compound; symmetry; theory; remark; formation energy per atom [eV/atom]
rhombohedral CsPbSb; R3m, No. 160; HSE06; doubtful: it includes the strain energy of another functional's geometry; -0.35
monoclinic GaB2AlN3As; Pm, No. 6; LDA; -; -0.64